1. ZnBa₃Se₄ (space group R-3c), +1.6% [0001] uniaxial strain: r2SCAN meta-GGA theoretical smallest direct gap 2.230 eV